Computed values

Calculations on monoclinic LiAlF4 (space group C2/c) with r2SCAN meta-GGA yield an electronic part of the relative permittivity (εel) of 1.83, a lowest optical phonon frequency ω_opt(Γ) of 106 1/cm and a highest Γ-point phonon frequency including LO–TO splitting of 764 1/cm. With r2SCAN meta-GGA, we obtain for monoclinic KI3Cl2 (space group P21/m) an electronic part of the relative permittivity (εel) of 4.01. Calculations on orthorhombic RbLiHfF6 (space group Pnma) with r2SCAN meta-GGA yield an electronic part of the relative permittivity (εel) of 2.03, a lowest optical phonon frequency ω_opt(Γ) of 11 1/cm and a highest Γ-point phonon frequency including LO–TO splitting of 611 1/cm. With r2SCAN meta-GGA, we obtain for beta-ZnC2O4 an electronic part of the relative permittivity (εel) of 3.07. Calculations on orthorhombic Zr2VO5(PO4) (space group Aem2) with DFT (PBEsol) yield an electronic part of the relative permittivity (εel) of 4.05, a lowest optical phonon frequency ω_opt(Γ) of 45 1/cm, a highest Γ-point phonon frequency including LO–TO splitting of 1253 1/cm, a largest principal Born effective charge of Zr of 7.36 e and a largest principal refractive index of 2.10. With r2SCAN meta-GGA, we obtain for cubic Ra2ZnF6 (space group Fm-3m) an electronic part of the relative permittivity (εel) of 2.53, a lowest optical phonon frequency ω_opt(Γ) of 50 1/cm and a highest Γ-point phonon frequency including LO–TO splitting of 452 1/cm. Calculations on orthorhombic Li2TeO3 (space group Cmc21) with r2SCAN meta-GGA yield an electronic part of the relative permittivity (εel) of 3.23. Calculations on tetragonal CaCd(SeCN)4 (space group I-4) with r2SCAN meta-GGA yield an electronic part of the relative permittivity (εel) of 3.39, a lowest optical phonon frequency ω_opt(Γ) of -31 1/cm and a highest Γ-point phonon frequency including LO–TO splitting of 2166 1/cm. With r2SCAN meta-GGA, we obtain for Li3TlHgTe3 (space group Pmm2) an electronic part of the relative permittivity (εel) of 8.16. Calculations on monoclinic Cs2RbCl3F12 (space group C2/m) with HSE06 hybrid DFT yield an electronic part of the relative permittivity (εel) of 2.21, a lowest optical phonon frequency ω_opt(Γ) of -10 1/cm and a highest Γ-point phonon frequency including LO–TO splitting of 684 1/cm. With r2SCAN meta-GGA, we obtain for trigonal Li2GeTe2 (space group P-3m1) an electronic part of the relative permittivity (εel) of 11.07. Calculations on monoclinic K2Nb2Si3O12 (space group C2/c) with r2SCAN meta-GGA yield an electronic part of the relative permittivity (εel) of 3.36, a lowest optical phonon frequency of 53 1/cm, a highest Γ-point phonon frequency including LO–TO splitting of 1117 1/cm and a Reststrahlen band width (Re ε < 0) within 770–1250 cm⁻¹ of 100 1/cm. With r2SCAN meta-GGA, we obtain for tetragonal NbOBr3 (space group P-421m) an electronic part of the relative permittivity (εel) of 4.63. Calculations on YP5O14 (space group C2/c) with r2SCAN meta-GGA yield an electronic part of the relative permittivity (εel) of 2.56, a lowest optical phonon frequency ω_opt(Γ) of 54 1/cm and a highest Γ-point phonon frequency including LO–TO splitting of 1401 1/cm. Calculations on monoclinic SnBrF (space group P21) with r2SCAN meta-GGA yield an electronic part of the relative permittivity (εel) of 4.67. Calculations on Hf3GeO8 (space group P2/c) with r2SCAN meta-GGA yield an electronic part of the relative permittivity (εel) of 4.57, a lowest optical phonon frequency ω_opt(Γ) of 42 1/cm, a highest Γ-point phonon frequency including LO–TO splitting of 784 1/cm and an average frequency of the IR-active modes of 74 1/cm. Calculations on orthorhombic SrUON2 (space group Imma) with r2SCAN meta-GGA yield an electronic part of the relative permittivity (εel) of 8.56, a lowest optical phonon frequency of -271 1/cm and a highest Γ-point phonon frequency including LO–TO splitting of 818 1/cm. Calculations on rhombohedral Li2HfWO6 (space group R3) with r2SCAN meta-GGA yield an electronic part of the relative permittivity (εel) of 4.73, a lowest optical phonon frequency ω_opt(Γ) of 145 1/cm, a highest Γ-point phonon frequency including LO–TO splitting of 907 1/cm and an average frequency of the IR-active modes of 185 1/cm. Calculations on orthorhombic LiSrLaSe3 (space group Imm2) with r2SCAN meta-GGA yield an electronic part of the relative permittivity (εel) of 5.45. With r2SCAN meta-GGA, we obtain for orthorhombic LiSrSb (space group Pnma) an electronic part of the relative permittivity (εel) of 8.54. With r2SCAN meta-GGA, we obtain for rhombohedral AgSbP2Se6 (space group R-3) an electronic part of the relative permittivity (εel) of 8.67, a lowest optical phonon frequency ω_opt(Γ) of 15 1/cm and a highest Γ-point phonon frequency including LO–TO splitting of 459 1/cm. Calculations on α-MgSO4 with r2SCAN meta-GGA yield an electronic part of the relative permittivity (εel) of 2.51, a lowest optical phonon frequency of 155 1/cm, a highest Γ-point phonon frequency including LO–TO splitting of 1301 1/cm and an inverse effective dielectric constant (1/ε∞ − 1/ε_0) of 0.243. With r2SCAN meta-GGA, we obtain for tetragonal KBiF4 (space group P4/mmm) an electronic part of the relative permittivity (εel) of 2.63. Calculations on monoclinic TiSiSe4 (space group C2/m) with r2SCAN meta-GGA yield an electronic part of the relative permittivity (εel) of 10.19. With r2SCAN meta-GGA, we obtain for KLi5Sb2 (space group R-3m) an electronic part of the relative permittivity (εel) of 7.32, a lowest optical phonon frequency ω_opt(Γ) of 59 1/cm, a highest Γ-point phonon frequency including LO–TO splitting of 427 1/cm and an average frequency of the IR-active modes of 117 1/cm. With r2SCAN meta-GGA, we obtain for orthorhombic Cs2AlBS4 (space group Fddd) an electronic part of the relative permittivity (εel) of 3.51. Calculations on cubic BaMg2F6 (space group Fm-3m) with HSE06 hybrid DFT yield an electronic part of the relative permittivity (εel) of 2.05, a lowest optical phonon frequency ω_opt(Γ) of 90 1/cm and a highest Γ-point phonon frequency including LO–TO splitting of 559 1/cm. With r2SCAN meta-GGA, we obtain for orthorhombic Cs2PoSe2 (space group Immm) an electronic part of the relative permittivity (εel) of 6.29, a lowest optical phonon frequency ω_opt(Γ) of 31 1/cm, a highest Γ-point phonon frequency including LO–TO splitting of 167 1/cm and an average frequency of the IR-active modes of 57 1/cm. With r2SCAN meta-GGA, we obtain for hexagonal Ba2CaCl6 (space group P-62m) an electronic part of the relative permittivity (εel) of 3.18, a lowest optical phonon frequency ω_opt(Γ) of 65 1/cm, a highest Γ-point phonon frequency including LO–TO splitting of 242 1/cm and an average frequency of the IR-active modes of 109 1/cm. With r2SCAN meta-GGA, we obtain for demicheleite-(I) (BiSI) an electronic part of the relative permittivity (εel) of 9.22. With r2SCAN meta-GGA, we obtain for trigonal LiSbTeO6 (space group P312) an electronic part of the relative permittivity (εel) of 3.37, a lowest optical phonon frequency of 129 1/cm, a highest Γ-point phonon frequency including LO–TO splitting of 731 1/cm and an in-phase vibration frequency of Li and its periodic replicas of 201 1/cm. With r2SCAN meta-GGA, we obtain for triclinic BaGa2SnSe6 (space group P1) an electronic part of the relative permittivity (εel) of 6.42, a lowest optical phonon frequency ω_opt(Γ) of 39 1/cm and a highest Γ-point phonon frequency including LO–TO splitting of 277 1/cm.